First-principles data

a shorted capacitor of tetragonal (P4mm) PbTiO3 (001) between Cr(001) electrodes (16 cation planes thick, ending in TiO2 below and PbO above, bcc Cr strained to fit the film, abrupt single-domain model) was studied in RPBE on r2SCAN+rVV10 geometries (remark: not checked against measurements; carriers spilled into the film in r2SCAN+rVV10, so barriers and fields reflect a pinned band edge, not the interface; sensitive to the k-mesh), where its average electron barrier of the two contacts, poled up minus poled down equals 0.22 eV.
Within TASK on r2SCAN+rVV10 geometries, (001)-oriented polar orthorhombic Hf₀.₅Zr₀.₅O₂ (space group Pca2_1) between short-circuited titanium-terminated TiN(111) electrodes (8 cation planes thick, ordered alloy, rock-salt TiN strained to fit the film, abrupt single-domain model, polarization counted from cubic fluorite, with Nb in place of the metal of the electrode's first plane at its top interface) (remark: not checked against measurements) is found to have an average electron barrier of the two contacts, poled up minus poled down of 0.84 eV.
Within r2SCAN+rVV10, a shorted capacitor of tetragonal (P4mm) PbZr0.5Ti0.5O3 (001) between Co-ended CoAl(001) electrodes (16 cation planes thick, ending in (Zr,Ti)O2 below and PbO above, ordered alloy, CsCl-type CoAl strained to fit the film, abrupt single-domain model) (remark: not checked against measurements; sensitive to spin; a band edge is near the Fermi level in r2SCAN+rVV10, so carriers may spill into the film) is found to have an average electron barrier of the two contacts, poled up minus poled down of 0.10 eV.
a shorted MIM capacitor with a wurtzite Al₀.₆₇Sc₀.₃₃N(0001) dielectric and Pt(111) electrodes (8 cation planes thick, ordered alloy with zigzag chains of the rarer cation, fcc Pt strained to fit the film, single domain, with In in place of all the outermost cations at its top interface) was studied in LDA on r2SCAN+rVV10 geometries (remark: not checked against measurements; a band edge is near the Fermi level in r2SCAN+rVV10, so carriers may spill into the film; an interface reacted), where its average electron barrier of the two contacts, poled up minus poled down equals 0.38 eV.
the short-circuited Mo(110)/Pca2_1-ZrO₂(001)/Mo(110) heterostructure (8 cation planes thick, bcc Mo strained to fit the film, abrupt single-domain model, polarization counted from cubic fluorite, with 1/2 O added for each outermost cation at its top interface) was studied in TASK on r2SCAN+rVV10 geometries (remark: not checked against measurements), where its average electron barrier of the two contacts, poled up minus poled down equals 0.03 eV.
Within PBEsol on r2SCAN+rVV10 geometries, a shorted capacitor of polar (Pca21) HfO2 (001) between Ti-ended TiN(111) electrodes (8 cation planes thick, rock-salt TiN strained to fit the film, abrupt single-domain model, polarization counted from cubic fluorite, with 1/2 O removed and 1/2 N added for each outermost cation at its top interface) (remark: not checked against measurements; a band edge is near the Fermi level in r2SCAN+rVV10, so carriers may spill into the film; electrons in the film probably pin an interface's barrier) is found to have an average electron barrier of the two contacts, poled up minus poled down of -0.67 eV.
Within RPBE on r2SCAN+rVV10 geometries, (001)-oriented polar orthorhombic Hf₀.₅Zr₀.₅O₂ (space group Pca2_1) between short-circuited tantalum-terminated TaN(111) electrodes (8 cation planes thick, ordered alloy, rock-salt TaN strained to fit the film, abrupt single-domain model, polarization counted from cubic fluorite, with 1/2 O removed and 1/2 F added for each outermost cation at its top interface) (remark: not checked against measurements; an electrode reconstructed) is found to have an average electron barrier of the two contacts, poled up minus poled down of -0.24 eV and a [E(P↑) − E(P↓)]/A of -0.47 J/m^2.
a shorted capacitor of polar (Pca21) Hf0.5Zr0.5O2 (111) between Ru(0001) electrodes (6 cation planes thick, ordered alloy, hcp Ru strained to fit the film, abrupt single-domain model, polarization counted from cubic fluorite, with Ta in place of the metal of the electrode's first plane at its top interface) was studied in RPBE on r2SCAN+rVV10 geometries (remark: not checked against measurements; an electrode reconstructed), where its average electron barrier of the two contacts, poled up minus poled down equals -0.14 eV and its [E(P↑) − E(P↓)]/A equals 0.29 J/m^2.
a polar o-phase (Pca21) Hf₀.₅Zr₀.₅O₂ (111) layer between two grounded Pt (111) contacts (6 cation planes thick, ordered alloy, fcc Pt strained to fit the film, abrupt single-domain model, polarization counted from cubic fluorite, with 1 O added for each outermost cation at its top interface) was studied in TASK on r2SCAN+rVV10 geometries (remark: not checked against measurements; an electrode reconstructed), where its average electron barrier of the two contacts, poled up minus poled down equals 0.29 eV.
Within PBEsol on r2SCAN+rVV10 geometries, a shorted capacitor of polar (Pca21) HfO2 (111) between Ru(0001) electrodes (6 cation planes thick, hcp Ru strained to fit the film, abrupt single-domain model, polarization counted from cubic fluorite, with 1/2 O removed and 1/2 N added for each outermost cation at its top interface) (remark: not checked against measurements) is found to have an average electron barrier of the two contacts, poled up minus poled down of -0.19 eV and a [E(P↑) − E(P↓)]/A of -0.22 J/m^2.
Within TASK on r2SCAN+rVV10 geometries, a polar o-phase (Pca21) Hf₀.₅Zr₀.₅O₂ (111) layer between two grounded Ir (111) contacts (6 cation planes thick, ordered alloy, fcc Ir strained to fit the film, abrupt single-domain model, polarization counted from cubic fluorite, with 1/2 F added for each outermost cation at its top interface) (remark: not checked against measurements) is found to have an average electron barrier of the two contacts, poled up minus poled down of 0.03 eV.
Within RPBE on r2SCAN+rVV10 geometries, (001)-oriented polar orthorhombic ZrO₂ (space group Pca2_1) between short-circuited titanium-terminated TiN(111) electrodes (8 cation planes thick, rock-salt TiN strained to fit the film, abrupt single-domain model, polarization counted from cubic fluorite, with 1/2 O added and 1/2 H added for each outermost cation at its top interface) (remark: not checked against measurements; a band edge is near the Fermi level in r2SCAN+rVV10, so carriers may spill into the film; electrons in the film probably pin an interface's barrier) is found to have an average electron barrier of the two contacts, poled up minus poled down of 0.22 eV.